We ran r2SCAN+rVV10 on wurtzite Al0.67Sc0.33N alloyed with Lu at 8.33% of the cation sites (σ = 0, Al28Sc16Lu4N48 SQS (one configuration), homogeneous P reversal, wurtzite → h-BN-like → inverted wurtzite) and found that its average displacement of the anions with respect to the cations is 0.998 angstrom and its anion effective charge Z_eff averaged over its displacement is -3.04 e. We ran r2SCAN+rVV10 on La,Ta-codoped polar orthorhombic Hf0.5Zr0.5O2 (Pca2₁) with 6.25% La and 6.25% Ta on the cation sites (fully relaxed, one Hf14Zr14La2Ta2O64 SQS, uniform switching through the tetragonal P4_2/nmc structure) and found that its average displacement of the anions with respect to the cations is 0.559 angstrom and its anion effective charge Z_eff averaged over its displacement is -1.96 e. When nitrogen-doped polar orthorhombic ZrO2 (space group Pca2_1), N on 3.12% of anion sites, compensating V_O on 1.56% of O sites (mechanically free, Zr32O61N2 cell, homogeneous polarization reversal along the pathway through the tetragonal polymorph) is calculated with r2SCAN+rVV10, the average displacement of the anions with respect to the cations is 0.533 angstrom and the anion effective charge Z_eff averaged over its displacement is -1.98 e. We ran r2SCAN+rVV10 on Ba-doped polar orthorhombic HfO2 (Pca2₁) with Ba on 3.12% of cation sites and charge-compensating vacancies on 1.56% of O sites (film orientation (001), biaxial strain 0%, one Hf31BaO63 SQS, switching path: uniform, via tetragonal) (remark: the tetragonal structure is distorted) and found that its average displacement of the anions with respect to the cations is 0.527 angstrom and its anion effective charge Z_eff averaged over its displacement is -1.95 e. We ran r2SCAN+rVV10 on ZrO2 (Pca2₁) doped with C at 3.12% of the cation sublattice (zero stress, one Zr31CO64 SQS supercell, coherent switching, oxygen moving across the cation planes, Pbcm pathway) and found that its average displacement of the anions with respect to the cations is 0.724 angstrom and its anion effective charge Z_eff averaged over its displacement is -2.02 e. We ran r2SCAN+rVV10 on Al-doped polar orthorhombic ZrO2 (Pca2₁) with Al on 6.25% of cation sites and charge-compensating vacancies on 1.56% of O sites (0% biaxially strained (111) film, disorder represented by a single Zr30Al2O63 SQS, concerted polarization flip, polar and spacer layers exchanging roles) and found that its average displacement of the anions with respect to the cations is 0.421 angstrom and its anion effective charge Z_eff averaged over its displacement is -1.97 e. We ran r2SCAN+rVV10 on Hf0.5Zr0.5O2 (Pca2₁) doped with Ti at 6.25% of the cation sublattice (+3% biaxially strained (111) film, disorder represented by a single Hf15Zr15Ti2O64 SQS, concerted polarization flip, polar and spacer layers exchanging roles) and found that its average displacement of the anions with respect to the cations is 0.421 angstrom and its anion effective charge Z_eff averaged over its displacement is -1.92 e. We ran r2SCAN+rVV10 on Y-doped polar orthorhombic Hf0.5Zr0.5O2 (Pca2₁) with Y on 6.25% of cation sites and charge-compensating vacancies on 1.56% of O sites ((001)-oriented film at +1% epitaxial strain, biaxial, one Hf15Zr15Y2O63 special quasirandom structure, uniform switching through the Pbcm phase, oxygen ions passing through the cation planes) and found that its average displacement of the anions with respect to the cations is 0.718 angstrom and its anion effective charge Z_eff averaged over its displacement is -2.05 e. We ran r2SCAN+rVV10 on polar orthorhombic (Pca21) Hf0.5Zr0.5O2 with Ga on 3.12% of the cation sites and F on 1.56% of the anion sites (σ = 0, one Zr16Hf15GaO63F SQS supercell, coherent polarization reversal with polar/spacer layer exchange) and found that its average displacement of the anions with respect to the cations is 0.548 angstrom and its anion effective charge Z_eff averaged over its displacement is -1.94 e. When Yb-doped polar orthorhombic ZrO2 (Pca2₁) with Yb on 6.25% of cation sites and charge-compensating vacancies on 1.56% of O sites (zero stress, one Zr30Yb2O63 SQS supercell, coherent switching, oxygen moving across the cation planes, Pbcm pathway) is calculated with r2SCAN+rVV10, the average displacement of the anions with respect to the cations is 0.717 angstrom and the anion effective charge Z_eff averaged over its displacement is -2.01 e. We ran r2SCAN+rVV10 on ZrO2 (Pca2₁) doped with Ti at 6.25% of the cation sublattice (film orientation (111), biaxial strain 0%, one Zr30Ti2O64 SQS, switching path: uniform, via tetragonal) and found that its average displacement of the anions with respect to the cations is 0.561 angstrom and its anion effective charge Z_eff averaged over its displacement is -1.97 e. We ran r2SCAN+rVV10 on Hf0.5Zr0.5O2:Si (polar orthorhombic, Pca2_1) with Si on 6.25% of cation sites and 3.12% of O sites vacant, the vacancies uncompensated (σ = 0, one Hf15Zr15Si2O62 SQS supercell, coherent polarization reversal with polar/spacer layer exchange) (remark: the polar phase is strongly distorted) and found that its average displacement of the anions with respect to the cations is 0.398 angstrom and its anion effective charge Z_eff averaged over its displacement is -2.00 e. We ran r2SCAN+rVV10 on Mg and Mo co-doped wurtzite AlN (12.5% and 4.17% of cation sites, respectively) (σ = 0, Al40Mg6Mo2N48 SQS (one configuration), homogeneous P reversal, wurtzite → h-BN-like → inverted wurtzite) and found that its average displacement of the anions with respect to the cations is 1.130 angstrom and its anion effective charge Z_eff averaged over its displacement is -3.00 e. We ran r2SCAN+rVV10 on Er-doped polar orthorhombic Hf0.5Zr0.5O2 (Pca2₁) with Er on 6.25% of cation sites and charge-compensating vacancies on 1.56% of O sites (fully relaxed, one Hf15Zr15Er2O63 SQS, uniform switching through the tetragonal P4_2/nmc structure) and found that its average displacement of the anions with respect to the cations is 0.536 angstrom and its anion effective charge Z_eff averaged over its displacement is -1.96 e. We ran r2SCAN+rVV10 on Y,Nb-codoped polar orthorhombic ZrO2 (Pca2₁) with 12.5% Y and 12.5% Nb on the cation sites (fully relaxed, one Zr24Y4Nb4O64 SQS, uniform switching through the tetragonal P4_2/nmc structure) and found that its average displacement of the anions with respect to the cations is 0.564 angstrom and its anion effective charge Z_eff averaged over its displacement is -1.99 e. We ran r2SCAN+rVV10 on Bi-doped polar orthorhombic ZrO2 (Pca2₁) with Bi on 6.25% of cation sites and charge-compensating vacancies on 1.56% of O sites (zero stress, one Zr30Bi2O63 SQS supercell, coherent switching, oxygen moving across the cation planes, Pbcm pathway) and found that its average displacement of the anions with respect to the cations is 0.704 angstrom and its anion effective charge Z_eff averaged over its displacement is -2.05 e. We ran r2SCAN+rVV10 on ZrO2 in the polar orthorhombic Pca2_1 structure with V replacing 12.5% of the cations and 3.12% of the cation sites left empty for charge compensation (σ = 0, one Zr27V4O64 SQS supercell, coherent polarization reversal with polar/spacer layer exchange) and found that its average displacement of the anions with respect to the cations is 0.460 angstrom and its anion effective charge Z_eff averaged over its displacement is -1.95 e. We ran r2SCAN+rVV10 on Yb-doped polar orthorhombic Hf0.5Zr0.5O2 (Pca2₁) with Yb on 12.5% of cation sites and charge-compensating vacancies on 3.12% of O sites (zero stress, one Hf14Zr14Yb4O62 SQS supercell, coherent switching, oxygen moving across the cation planes, Pbcm pathway) and found that its average displacement of the anions with respect to the cations is 0.771 angstrom and its anion effective charge Z_eff averaged over its displacement is -2.01 e. When oxygen-deficient ferroelectric o-phase HfO2 (Pca2_1), uncompensated, O-site vacancy fraction 1.56% ((111) film at +2% biaxial strain, Hf32O63 cell, uniform polarization reversal with oxygen crossing the cation planes, through Pbcm) is calculated with r2SCAN+rVV10, the average displacement of the anions with respect to the cations is 0.741 angstrom and the anion effective charge Z_eff averaged over its displacement is -2.05 e. When polar orthorhombic (Pca21) HfO2 with Zr on 50% of the cation sites, with the dopants filling adjacent cation planes in turn, normal to the polar phase's c axis (stress-free, Hf16Zr16O64 cell, uniform polarization reversal with the polar and spacer layers swapping roles) is calculated with r2SCAN+rVV10, the average displacement of the anions with respect to the cations is 0.573 angstrom and the anion effective charge Z_eff averaged over its displacement is -1.96 e. We ran r2SCAN+rVV10 on Mg-doped polar orthorhombic ZrO2 (Pca2₁) with Mg on 3.12% of cation sites and charge-compensating vacancies on 1.56% of O sites (film orientation (001), biaxial strain -2%, one Zr31MgO63 SQS, switching path: uniform, via tetragonal) and found that its average displacement of the anions with respect to the cations is 0.570 angstrom and its anion effective charge Z_eff averaged over its displacement is -2.04 e. When Ca-doped polar orthorhombic ZrO2 (Pca2₁) with Ca on 3.12% of cation sites and charge-compensating vacancies on 1.56% of O sites (film orientation (111), biaxial strain +1%, one Zr31CaO63 SQS, switching path: uniform, via tetragonal) is calculated with r2SCAN+rVV10, the average displacement of the anions with respect to the cations is 0.510 angstrom and the anion effective charge Z_eff averaged over its displacement is -1.97 e. We ran r2SCAN+rVV10 on polar orthorhombic (Pca21) Hf0.5Zr0.5O2 with Si on 3.12% of the cation sites and uncompensated vacancies on 1.56% of the O sites (stress-free, one quasi-random Zr16Hf15SiO63 cell, uniform polarization reversal with the polar and spacer layers swapping roles) and found that its average displacement of the anions with respect to the cations is 0.544 angstrom and its anion effective charge Z_eff averaged over its displacement is -1.98 e. When Cd-doped polar orthorhombic HfO2 (Pca2₁) with Cd on 6.25% of cation sites and charge-compensating vacancies on 3.12% of O sites (zero stress, one Hf30Cd2O62 SQS supercell, coherent switching, oxygen moving across the cation planes, Pbcm pathway) is calculated with r2SCAN+rVV10, the average displacement of the anions with respect to the cations is 0.679 angstrom and the anion effective charge Z_eff averaged over its displacement is -2.01 e.